Calculated properties

crystal  symmetry  case  theory  remark  result
underdense amorphous InGaZnO4 of density 5.53 g/cm³  -  O atom (bonded to 2 Ga and 1 Zn at 1.83 to 1.99 Å), quenched structure 4, no defects  HSE06 on r2SCAN geometries  such values missed their lab check; a learned potential made the glass  ¹⁷O quadrupolar coupling constant C_Q 5.85 MHz
the reaction H2* → 2 H* on Ru(0001) precovered with 3.9 C2H5 per nm²  -  1.02 nm² cell  harmonic transition-state theory on r2SCAN+rVV10//rev-vdW-DF2  the same calculation in rev-vdW-DF2 missed its lab check on clean surfaces' barriers  log10 of the backward rate constant in site⁻¹ s⁻¹ at 300 °C and unit coverages 7.3; log10 of the unblocked reaction probability per gas-surface encounter at 300 °C (no blocking by the layer) 0.0
polar Pca2₁ phase of Hf0.5Zr0.5O2 with 6.25 cat.% Ti  -  in-plane lattice fixed to the polar phase's (111) plane at -1% biaxial strain, most stable orientation of this phase, one Hf15Zr15Ti2O64 special quasirandom structure  DFT-LDA  not checked against measurements  film energy relative to the polar orthorhombic phase (Pca2_1) film 0.0 meV per formula unit
Al3Ni2  P-3m1, no. 164  random substitution of aluminum by nickel, c = 3.0/100 per lattice site, or 5% relative to Al sites only  DFT (PBEsol)  -  minimum Ni–Ni nearest-neighbor distance 2.37 Å; minimum Ni–Al nearest-neighbor distance 2.31 Å; minimum Al–Al nearest-neighbor distance 2.67 Å